Sc6PtAuIn4 in I4/mmm | PET-MAD-S 1.6 (machine-learned potential) | volume 21.1 Å³/atom
Ti2W2GeSi in P4mm | GGA-PBEsol | density of states within about 0.2 eV of the Fermi level 0.676 states/eV per atom | Drude plasma energy (mean over directions) 4.177 eV | Drude plasma energy (in the basal plane) 4.679 eV | Drude plasma energy (along c) 2.928 eV | resistivity times mean free path, ρλ (mean over directions) 11.82 10⁻¹⁶ Ω m² | resistivity times mean free path, ρλ (in the basal plane) 10.04 10⁻¹⁶ Ω m²
CsNdS2 in P63/mmc | PBEsol+SOC | net moment 0.74 μB/atom
Rb2NaIrO6 in Fm-3m | vdW-DF-cx | computed band gap 0.30 eV